Simulation summary

Within r2SCAN+DMFT at 600 K, KBa2CrMo2O9 [P-3m1, No. 164] (double counting: following, bands: r2scan, kelvin: 600) is found to have a relative change in resistivity for a tenfold reduction in the assumed scattering rate of 48 %.

CoPt2 [I4/mmm, No. 139] (double counting: fixed, bands: r2scan, kelvin: 600) was studied in r2SCAN+DMFT at 600 K with a fixed double counting, where its relative change in resistivity for a tenfold reduction in the assumed scattering rate equals 34 % and its paramagnetic-state electron thermal conductivity at 600 K from dynamical mean-field theory equals 46.2 W/m-K.

Th2Mn6NiPtP24 [R-3, No. 148] (double counting: fixed, bands: r2scan, kelvin: 600) was studied in r2SCAN+DMFT at 600 K with a fixed double counting, where its relative change in resistivity for a tenfold reduction in the assumed scattering rate equals 54 %.

Within r2SCAN+DMFT at 600 K with a fixed double counting, Ti6Fe15Si7 [R-3] (double counting: fixed, bands: r2scan, kelvin: 600) is found to have a relative change in resistivity for a tenfold reduction in the assumed scattering rate of 61 %.

CoZn3 [P63/mmc, No. 194] (double counting: fixed, bands: r2scan, kelvin: 600) was studied in r2SCAN+DMFT at 600 K with a fixed double counting, where its relative change in resistivity for a tenfold reduction in the assumed scattering rate equals 84 %.

FeCoAl [P3m1] was studied in r2SCAN+DMFT at 600 K with a fixed double counting, where its relative change in resistivity for a tenfold reduction in the assumed scattering rate equals 4 %, its S²σ (paramagnetic, DMFT, T = 600 K) equals 1.0 μW/(cm K²) and its paramagnetic-state electron thermal conductivity at 600 K from dynamical mean-field theory equals 5.7 W/m-K.

Ni14O15 [I4/m, No. 87] (double counting: following, bands: r2scan, kelvin: 600) was studied in r2SCAN+DMFT at 600 K, where its relative change in resistivity for a tenfold reduction in the assumed scattering rate equals 5 %, its S²σ (paramagnetic, DMFT, T = 600 K) equals 9.4 μW/(cm K²) and its paramagnetic-state electron thermal conductivity at 600 K from dynamical mean-field theory equals 2.2 W/m-K.